Calculated properties

At the r²SCAN+rVV10 level, a polar Pca2_1 ZrO₂(001) slab between the (110) faces of two molybdenum electrodes shorted together (8 cation planes thick, bcc Mo strained to fit the film, abrupt single-domain model, polarization counted from cubic fluorite, with 1/2 O added and 1/2 H added for each outermost cation at its top interface, polarized away from the top interface) (remark: not checked against measurements) shows an electric field in the film perpendicular to the interfaces (positive in the polarisation direction) of 0.7 MV/cm.
At the r²SCAN+rVV10 with HSE06 band edges level, Er on In's site in zinc-blende InSb in F-43m (with the pure elements as reservoirs) (remark: an unsure finite-size correction; the guest's 4f shell is frozen; not checked against measurements) shows a formation energy (EF = Eg/2) of -0.59 eV and a most stable charge state with the Fermi level at midgap of 0.00 e.
At the RPBE//r²SCAN+rVV10 level, the etch step (*N)2(*NH)SiF + HF(g) + H2O(g) → (*N)2SiF2···*NH2 + H2O(g) (HF adding across the Si-N back bond (to *NH), with H2O as the proton's relay; biaxially strained by -4%) on β-Si3N4(0001) with 6.0 NH2 and 6.0 NH per nm² (1.38 nm² cell) (remark: not checked against measurements; other bonds change too) shows a reaction energy from separated reactants to separated products of 0.87 eV, a reaction energy ΔEr (free reactants to adsorbed products, desorption excluded) of 0.79 eV and an energy required to desorb the volatile reaction product of 0.07 eV.
According to LAK on r²SCAN geometries, an In atom (bonded to 6 O; 3.75 Å from the defect) at interstitial H (charge -1; as H on metal; nearest metals Zn at 1.7 Å, In at 1.9 Å, In at 2.2 Å, In at 2.8 Å and In at 3.2 Å) in amorphous phase of In-Ga-Zn-O with 3:1:2 cation stoichiometry (remark: such values missed their lab check, which had only other elements; a learned potential made the glass; usually not the lowest form at this charge) has a QCC C_Q for In-115 of -203 MHz.
At the HSE06 on r²SCAN geometries level, an In atom (bonded to 5 O at 2.09 to 2.30 Å) in amorphous phase of In-Ga-Zn-O with 10:1:1 cation stoichiometry (pristine, quenched model 6) (remark: such values missed their lab check, which had only other elements; a learned potential made the glass) shows a QCC C_Q for In-115 of -265 MHz.
At the r²SCAN+rVV10 level, the ligand transfer F* + SiFCl3 → Cl* + SiF2Cl2, which hands Cl to a top Hf atom (originally bonded to 5 F and 3 O) on m-HfO₂(1̄11) fluorinated to 18.3 F per nm² (simulation cell with a 1.31 nm² cross-section parallel to the surface) (remark: not checked against measurements; other bonds change too; the product has a lower form; the starting site has a lower form; the surface is metastable, as it has a lower form) shows a reaction energy from the separated reactants to the separated products of 0.74 eV and an energy of the desorbed gaseous product relative to its adsorbed state of 0.88 eV.
According to HSE06 ΔSCF on r²SCAN geometries, an O atom (neighbours Ga at 1.87 Å (which has 4 O), Ga at 1.89 Å (4 O), Ga at 1.91 Å (4 O)) in amorphous Ga-Zn oxide (Ga:Zn = 5:1) (defect-free, quenched sample 6) (remark: not checked against measurements; a learned potential made the glass) has an O 1s binding energy relative to the average for oxygen in the defect-free film of 0.88 eV.
At the ωB97X-D3(BJ) level, the transition state of the gas-phase protolysis Sc(Me-amd)3 + N2H4 → Sc(Me-amd)2(NH2NH) + HMe-amd (singlet path; HMe-amd: N,N'-dimethylacetamidine, Me-amd: N,N'-dimethylacetamidinate) shows a Sc-N distance (breaking bond) of 2.24 Å, a Sc–N Mayer BO (bond being broken) of 0.47, a H-N distance (breaking bond) of 1.27 Å, a H–N Mayer BO (bond being broken) of 0.56, a Sc···N separation in the nascent bond of 2.19 Å and a Mayer bond order between the bond-forming Sc and N atoms of 0.81.
At the DD-PBE0 on r²SCAN geometries level, an extra Ga atom in amorphous La2Si2O7 (charge +3, Fermi level at mid-gap, mean over cells' lowest sites) (remark: not checked against measurements; a learned potential made the glass) shows a solution energy relative to a free Ga atom of -3.90 eV.
According to RPBE on r²SCAN geometries, substitutional bismuth in Ir in Fm3̄m, no. 225 (remark: not checked against measurements) has a heat of solution of Bi from bulk bismuth of 2.82 eV.
According to optB88-vdW on rev-vdW-DF2 geometries, an ordered monolayer of the thiol C6H5F9S (R-SH → RS* + ½ H2, R = 1H,1H,2H,2H-perfluorohexyl) on clean Ru(0001) (remark: this kind of calculation missed its lab check) has an energetically most favorable coverage on a per-molecule basis (out of 2.27, 2.65 and 3.17) of 2.65 molecules/nm².
At the r²SCAN on r²SCAN+rVV10 geometries level, an N atom (in C6H17HfN2O; bonded to 2 C and Hf; one of 2 alike) of the adsorbed product of the step O-Hf(NEtMe)3* + H2O → O-Hf(NEtMe)2(OH)* + HNEtMe (earlier: Hf(NEtMe)4 binds at O-H and loses NEtMe as HNEtMe) on Ta₂O₅ (amorphous, 4.7 surface OH per nm²) (adsorption density 0.79 nm⁻²) (remark: one small patch, and a learned potential made the glass; the surface is metastable, as it has a lower form; the product may have lower forms) shows a ground-state partial charge on N from Bader analysis of -1.31 e, a final-state partial charge on N from Bader analysis, including the charge of the core hole of -1.20 e, an adsorbate's uptake of Bader electrons in response to core ionisation (overstates the charge transfer) of 0.13 and a highest minus lowest initial-state N 1s core-level shift (CLS) among like atoms of 0.09 eV.
According to transition-state theory with Eckart tunneling on r²SCAN-D4//ωB97X-D3(BJ), the metathesis reaction HfHI₃ + SiH₄ → HfH₂I₂ + SiH₃I in the gas phase (remark: not checked against measurements) has a base-10 logarithm of the limiting high-pressure rate constant k∞ in cm³ molecule⁻¹ s⁻¹ at 100 °C of -26.2, a base-10 logarithm of the limiting high-pressure rate constant k∞ in cm³ molecule⁻¹ s⁻¹ at 200 °C of -23.5, a base-10 logarithm of the limiting high-pressure rate constant k∞ in cm³ molecule⁻¹ s⁻¹ at 300 °C of -21.7 and a base-10 logarithm of the limiting high-pressure rate constant k∞ in cm³ molecule⁻¹ s⁻¹ at 400 °C of -20.5.
According to PBEsol on rescaled r²SCAN geometries, one nitrogen atom introduced into the amorphous Ru₅₀Ta₅₀ structure (not ZPE-corrected, mean across cells) (remark: not checked against measurements; a most stable site has a host atom moved to another place, and a lower one may have been missed; for H in metallic glasses such barriers are mostly above the measured ones; a learned potential made the glass) has an activation energy of the diffusion coefficient of 1.73 eV.
According to r2SCAN meta-GGA, tetragonal P42/nmc Hf₀.₅Zr₀.₅O₂ with Al substituting 3.12% of the cation sites and H substituting 1.56% of the anion sites (0 GPa, Zr₁₆Hf₁₅AlO₆₃H quasirandom supercell, single configuration) (remark: not checked against measurements) has a smallest of the three pseudocubic lattice parameters of 5.068 Å, an intermediate pseudocubic lattice parameter of 5.068 Å and a longest pseudocubic lattice constant of 5.219 Å.
At the harmonic transition-state theory on rev-vdW-DF2 level, cyclo[CH(SiI₂)CHCHCHCH](ads) → C5H5(ads) + SiI₂(ads) over Co/Si-terminated CoSi₂ (110) (remark: this method missed its lab check on barriers; an adsorbate has partly split; further bonds break past the saddle) shows a log10 of the site-normalized backward rate constant in s⁻¹ at unit coverages, 300 °C of 6.2.